Calculated properties

Calculations on atomic Cl adsorbed on bare Ru(0001) (coverage 0.99 per nm²) with vdW-DF2 (remark: the same calculation in r2SCAN+rVV10 missed its lab check) yield a binding energy to the surface (negative if bound) of -3.39 eV and an adsorption energy with respect to 1/2 Cl2(g) of -2.26 eV.

With r2SCAN+rVV10, we obtain for HNMe2 adsorbed on hydroxylated bixbyite In2O3(111), with 3.4 bridging OH per nm² (coverage 0.56 per nm², intact) (remark: not checked against measurements) a binding energy to the surface (negative if bound) of -1.36 eV.

With rev-vdW-DF2//r2SCAN+rVV10, we obtain for XeF2 on the (0001) face of low-quartz SiO2 bearing 9.7 geminal silanol groups per nm² (coverage 0.70 per nm², intact) (remark: the same calculation in r2SCAN+rVV10 missed its lab check) a binding energy to the surface (negative if bound) of -0.27 eV.

Calculations on AlCl3/Si0.5Ge0.5(100)-p(2×2), bare surface, buckled dimers (coverage 0.82 per nm², intact) with r2SCAN+rVV10 (remark: this method missed its lab check; one random arrangement of the alloy; counts from the monomer, though the vapour can be largely dimers) yield a binding energy to the surface (negative if bound) of -2.03 eV.

With RPBE-D3//r2SCAN+rVV10, we obtain for H2 on hydroxyl-covered β-Ga2O3(010), terminal OH density 5.8 nm⁻², bridging OH density 5.8 nm⁻² (coverage 0.73 per nm², intact) (remark: not checked against measurements) a binding energy to the surface (negative if bound) of -0.10 eV.

With r2SCAN+rVV10//rev-vdW-DF2, we obtain for SiH2Cl2 on the Co-precovered (20.5 atoms nm⁻²), Co/Si-terminated CoSi(100) surface (1.17 nm² cell) (remark: the same calculation in rev-vdW-DF2 missed its lab check on clean surfaces; the energy of spin polarization is rev-vdW-DF2's; it may split as it lands; the slab's lower magnetic state isn't used) a ΔE_ads (negative for stable adsorption) of -0.97 eV.

With rev-vdW-DF2, we obtain for NH3/Ir(111) (methylcyclopentadienyl precoverage 1.9 nm⁻²) (1.61 nm² cell) (remark: this method missed its lab check on clean surfaces) a ΔE_ads (negative for stable adsorption) of -0.81 eV.

Calculations on ZrCp(NMe2)3 adsorbed on Si(111), with one H on each top Si atom (coverage 0.87 per nm², intact) with ωB97M-V//r2SCAN+rVV10 (remark: not checked against measurements) yield a binding energy to the surface (negative if bound) of -0.70 eV.

Calculations on WCl5 adsorbed on amorphous HfO2 with 6.7 OH per nm² (coverage 0.84 per nm², intact) with HSE06-D3//r2SCAN+rVV10 (remark: not checked against measurements; one small patch, and a learned potential made the glass; a bond of the surface opens) yield a binding energy to the surface (negative if bound) of -3.20 eV.

With HSE06-D3//r2SCAN+rVV10, we obtain for InCl3 on the wurtzite ZnO (10-10) surface, bare (coverage 0.75 per nm², intact) (remark: not checked against measurements; counts from the monomer, though the vapour can be largely dimers) a binding energy to the surface (negative if bound) of -3.60 eV.

Calculations on dicobalt hexacarbonyl tert-butylacetylene adsorbed on β-Si3N4(0001) with 6.0 OH and 6.0 NH per nm² (coverage 0.67 per nm², intact) with HSE06-D3//r2SCAN+rVV10 (remark: not checked against measurements; the surface is metastable, as it has a lower form) yield a binding energy to the surface (negative if bound) of -0.88 eV.

Calculations on SiHCl3 adsorbed on 4H-SiC(0001), with one OH on each top Si atom (coverage 1.02 per nm², intact) with HSE06-D3//r2SCAN+rVV10 (remark: not checked against measurements; an idealized termination) yield a binding energy to the surface (negative if bound) of -0.42 eV.

Calculations on EtCOOH adsorbed on bare RuAl(110) (coverage 1.00 per nm², intact) with vdW-DF2 (remark: the same calculation in r2SCAN+rVV10 missed its lab check) yield a binding energy to the surface (negative if bound) of -0.34 eV.

Calculations on MeNH2 adsorbed on bare Mo(110) (coverage 0.89 per nm², intact) with vdW-DF2 (remark: the same calculation in r2SCAN+rVV10 missed its lab check) yield a binding energy to the surface (negative if bound) of -1.01 eV.

Calculations on Rh(acac)3 adsorbed on Rh(111) precovered with 23.5 B per nm² (1.57 nm² cell, acac: acetylacetonate) with RPBE//rev-vdW-DF2 (remark: the same calculation in rev-vdW-DF2 missed its lab check on clean surfaces; the surface itself rearranges; the layer has a lower arrangement that the search missed; the search may have missed a lower arrangement of the layer) yield a ΔE_ads (negative for stable adsorption) of 0.25 eV and a change in adsorbate binding energy from the clean surface (positive = weakened, negative = strengthened) of -1.30 eV.

Calculations on acetylacetone (enol) adsorbed on bare monoclinic ZrO2(-111) (coverage 0.75 per nm², intact) with RPBE-D3//r2SCAN+rVV10 (remark: at best metastable, as a reacted form is lower in r2SCAN+rVV10) yield a binding energy to the surface (negative if bound) of -1.04 eV.

Calculations on CH3N(CH3)CH2C(CH3)O adsorbed on Si-terminated NiSi2(111) with rev-vdW-DF2 (remark: this method missed its lab check) yield a ΔE_ads (negative for stable adsorption) of -1.90 eV and a ΔE_f [CH4(g)/H2O(g)/NH3(g)/H2(g) reference] of 3.52 eV.

With r2SCAN+rVV10//rev-vdW-DF2, we obtain for AlCl2F* on Al-terminated Al3Ti(110) (remark: the same calculation in rev-vdW-DF2 missed its lab check) a ΔE_ads (negative for stable adsorption) of -2.29 eV and a formation energy taking Al(s), HCl(g), HF(g) and H2(g) as the reference states of -5.65 eV.

With RPBE-D3//r2SCAN+rVV10, we obtain for CF2 on unpassivated GaN(10-10) (coverage 1.01 per nm², intact) (remark: not checked against measurements; a bond of the surface opens) a binding energy to the surface (negative if bound) of -2.29 eV.

With RPBE//rev-vdW-DF2, we obtain for Al(CH2CHCH2)Cl2 adsorbed on Al/Ir-terminated IrAl(110) (remark: the same calculation in rev-vdW-DF2 missed its lab check) a ΔE_ads (negative for stable adsorption) of -1.41 eV and a formation energy taking Al(s), CH4(g), HCl(g) and H2(g) as the reference states of 0.23 eV.

With RPBE//rev-vdW-DF2, we obtain for the Al(CH3)3/NiAl(110) adsorption system (Al/Ni-terminated, precovered with 22.4 Ni atoms nm⁻²) (0.94 nm² cell) (remark: the same calculation in rev-vdW-DF2 missed its lab check on clean surfaces; the surface itself rearranges; the program warned about an electronic state; the layer rearranges into a higher form than its reference, and a lower one may exist; an adsorbed state may be short-lived) a ΔE_ads (negative for stable adsorption) of -1.84 eV and a change in adsorbate binding energy from the clean surface (positive = weakened, negative = strengthened) of -1.89 eV.

Calculations on AlN(0001) with NH2 on three of every four top Al atoms and NH3 on the fourth, with adsorbed SiH2I2 (coverage 1.00 per nm², intact) with HSE06-D3//r2SCAN+rVV10 (remark: not checked against measurements; the slab has an unscreened polarization field) yield a binding energy to the surface (negative if bound) of -0.58 eV.

With rev-vdW-DF2, we obtain for H2O2 on unpassivated TiN(100) (coverage 0.86 per nm², intact) (remark: the same calculation in r2SCAN+rVV10 missed its lab check; at best metastable, as a reacted form is lower in r2SCAN+rVV10) a binding energy to the surface (negative if bound) of -0.84 eV.

Calculations on SiMe3Cl adsorbed on bare CoSi2(111), ending in a Si-Co-Si trilayer (coverage 0.91 per nm², intact) with r2SCAN+rVV10 (remark: not checked against measurements) yield a binding energy to the surface (negative if bound) of -0.42 eV.

Calculations on Si2H6 adsorbed on Cu(111) with RPBE//rev-vdW-DF2 (remark: the same calculation in rev-vdW-DF2 missed its lab check; an adsorbate has partly split) yield a ΔE_ads (negative for stable adsorption) of 0.05 eV and an E_form using SiH4 gas and H2 gas as references of 0.17 eV.

With RPA+rSE@PBEsol//r2SCAN+rVV10, we obtain for MoOCl4-adsorbed hydroxylated α-Al2O3 (0001) surface, 15.3 bridging OH groups/nm² (coverage 0.73 per nm², intact) (remark: not checked against measurements; probably bound too strongly, as single excitations are large; a bond of the surface opens) a binding energy to the surface (negative if bound) of -1.22 eV.

With HSE06-D3//r2SCAN+rVV10, we obtain for EtSH adsorbed on diamond(100)-(2×1), with one H on each dimer atom (coverage 0.99 per nm², intact) (remark: not checked against measurements) a binding energy to the surface (negative if bound) of -0.34 eV.

With RPBE//rev-vdW-DF2, we obtain for HMe-amd adsorbed on Al/Co-terminated CoAl(110) (HMe-amd: N,N'-dimethylacetamidine) (remark: the same calculation in rev-vdW-DF2 missed its lab check) a ΔE_ads (negative for stable adsorption) of -0.22 eV and a formation energy referenced to gas-phase CH4, NH3 and H2 of 5.10 eV.

Calculations on surface-bound SiH2Cl2 on silicon-terminated C54-TiSi2(111) with rev-vdW-DF2 (remark: this method missed its lab check; some starts fell apart, so it may be short-lived) yield a ΔE_ads (negative for stable adsorption) of -0.46 eV and a formation energy referenced to gas-phase HCl, SiH4 and H2 of -2.05 eV.

Calculations on O2 adsorbed on Ni-terminated δ-Ni2Si(100) (axes b < a < c) with RPBE//rev-vdW-DF2 (remark: the same calculation in rev-vdW-DF2 missed its lab check; some starts fell apart, so it may be short-lived) yield a ΔE_ads (negative for stable adsorption) of -1.15 eV and an E_form using H2O gas and H2 gas as references of 3.57 eV.

Calculations on Al(Me-amd)I2 adsorbed on Al/Sc-terminated Al3Sc(111) (Me-amd: N,N'-dimethylacetamidinate) with RPBE//rev-vdW-DF2 (remark: the same calculation in rev-vdW-DF2 missed its lab check; an adsorbate has partly split; some starts fell apart, so it may be short-lived) yield a ΔE_ads (negative for stable adsorption) of -0.31 eV and a ΔE_f (vs. Al(s), CH4(g), NH3(g), HI(g), H2(g)) of 1.90 eV.

Calculations on H2O adsorbed on a free-standing hexagonal BN monolayer (coverage 0.74 per nm², intact) with RPA@PBEsol//r2SCAN+rVV10 (remark: not checked against measurements) yield a binding energy to the surface (negative if bound) of -0.09 eV.